With r²SCAN, we obtain for Gd2Si3O9 in P63/mcm, no. 193 a calculated band gap of 4.68 eV.
Calculations on HgIn6Te4(011) surface in P-1, no. 2 with r2SCAN+rVV10 yield a surface energy of 0.41 J/m2.